| crystal | space group | case | method | remark | result |
|---|---|---|---|---|---|
| TiAu2 | I4/mmm | (001) surface, 12.7 Å film | PBEsol | - | DOS near E_F (about ±0.2 eV) 1.066 states/eV per atom; spin polarisation near the Fermi level 10.36 %; largest atomic spin magnetic moment 0.316 μB |
| gallium bismuthide (GaBi) | - | (110) surface slab, ~13 Å thick | PBEsol | doubtful | DOS near E_F (about ±0.2 eV) 0.052 states/eV per atom |
| B1 tantalum carbide | - | - | r²SCAN | - | DOS near E_F (about ±0.2 eV) 0.308 states/eV per atom; ⟨v_F⟩ 9.864 10⁵ m/s |
| Nb2CN | R-3m | - | PBE | - | DOS near E_F (about ±0.2 eV) 0.311 states/eV per atom; ⟨v_F⟩ 7.452 10⁵ m/s |
| body-centered cubic potassium (111) | - | 7.5-Å-thick slab | PBEsol | doubtful | DOS near E_F (about ±0.2 eV) 0.754 states/eV per atom |
| Pt2GeSi | P21/m | (010) surface, 7.3 Å film | PBEsol | - | DOS near E_F (about ±0.2 eV) 0.380 states/eV per atom |
| cubic dititanium carbide (001) | - | 8.6-Å-thick slab | LDA | - | DOS near E_F (about ±0.2 eV) 0.608 states/eV per atom |
| barium cadmium antimonide (BaCd2Sb2) | P-3m1 | - | PBEsol | doubtful | DOS near E_F (about ±0.2 eV) 0.042 states/eV per atom |
| B1 lutetium monoselenide | - | - | PBE | - | DOS near E_F (about ±0.2 eV) 0.453 states/eV per atom; ⟨v_F⟩ 8.950 10⁵ m/s |
| rock-salt ZrC | Fm-3m | (110) surface, 11.6 Å film | r²SCAN | - | DOS near E_F (about ±0.2 eV) 0.315 states/eV per atom |
| HfTi2N3 | P-3m1 | (10-10) surface, 10.6 Å film | PBEsol | doubtful: the average over energy may be far from the value at the Fermi level itself, and can even change the other way | DOS near E_F (about ±0.2 eV) 0.449 states/eV per atom |
| barium copper arsenide (BaCu2As2) | I4/mmm | (100) surface, 8.4-Å-thick slab | rev-vdW-DF2 | doubtful | DOS near E_F (about ±0.2 eV) 0.448 states/eV per atom |
| costibite CoSbS | Pmn21 | (100) surface, 9.0 Å film | r²SCAN | - | DOS near E_F (about ±0.2 eV) 0.549 states/eV per atom |
| Co | Fm-3m | (001) surface, 8.7 Å film | RPBE | - | DOS near E_F (about ±0.2 eV) 1.127 states/eV per atom; spin polarisation near the Fermi level -74.75 %; largest atomic spin magnetic moment 1.841 μB |
| tin (Sn) | P6_3/mmc | (0001) surface, H-terminated 15.1 Å slab | PBEsol | doubtful | DOS near E_F (about ±0.2 eV) 0.023 states/eV per atom |
| Pd2GeSi (100) | Pmn2_1 | 7.0-Å-thick slab | revPBE | - | DOS near E_F (about ±0.2 eV) 0.345 states/eV per atom |